* Al$_{2}$C$_{4}$Nb$_{3}$Ti$_{3}$ (space group P$\bar{3}$m1), Hf-for-Ti substitution (6-fold site), 16.7% Hf: GGA-PBEsol electronic density of states near the Fermi level (within about 0.4 eV) 0.318 states/eV per atom
* GeSe$_{6}$Sn$_{2}$ (space group P$\bar{3}$1m), two-dimensional structure, 1 layer: rev-vdW-DF2 IP 6.10 eV